Calculations on nitrogen in an interstitial position (Nᵢ) in theta-alumina (space group C2/m, No. 12) (at the global minimum of its migration energy profile) with HSE06 hybrid DFT (remark: not checked against measurements) yield a lowest principal value of the elastic dipole (positive if it expands the crystal) (charge -1, Fermi level at the valence band top) of 4.5 eV, a middle principal value of the elastic dipole (positive if it expands the crystal) (charge -1, Fermi level at the valence band top) of 9.9 eV and a highest principal value of the elastic dipole (positive if it expands the crystal) (charge -1, Fermi level at the valence band top) of 21.0 eV.
Calculations on the iron-lithium pair (Fe(Ga)–Li(Ga)) in wurtzite gallium nitride (lowest-energy configuration for each charge state) with DD-r2SCAN (remark: not checked against measurements) yield a lowest principal value of the elastic dipole (positive if it expands the crystal) (charge -2, Fermi level at the valence band top) of 2.3 eV, a middle principal value of the elastic dipole (positive if it expands the crystal) (charge -2, Fermi level at the valence band top) of 2.8 eV and a highest principal value of the elastic dipole (positive if it expands the crystal) (charge -2, Fermi level at the valence band top) of 5.9 eV.
Calculations on the arsenic-gallium pair (As(Si)–Ga(Si)) in α-quartz silica (space group P3₂21, No. 154) (lowest-energy configuration for each charge state) with HSEsol (remark: the supercell may bias an open shell's anisotropy; not checked against measurements) yield a lowest principal value of the elastic dipole (positive if it expands the crystal) (charge +1, Fermi level at the valence band top) of -3.7 eV, a middle principal value of the elastic dipole (positive if it expands the crystal) (charge +1, Fermi level at the valence band top) of 0.7 eV and a highest principal value of the elastic dipole (positive if it expands the crystal) (charge +1, Fermi level at the valence band top) of 3.5 eV.
Calculations on the carbon-tantalum pair (C(O)–Ta(Hf)) in ferroelectric orthorhombic hafnium oxide (lowest-energy configuration for each charge state) with HSE06 hybrid DFT (remark: not checked against measurements) yield a lowest principal value of the elastic dipole (positive if it expands the crystal) (charge -3, Fermi level at the valence band top) of 8.0 eV, a middle principal value of the elastic dipole (positive if it expands the crystal) (charge -3, Fermi level at the valence band top) of 11.7 eV and a highest principal value of the elastic dipole (positive if it expands the crystal) (charge -3, Fermi level at the valence band top) of 24.2 eV.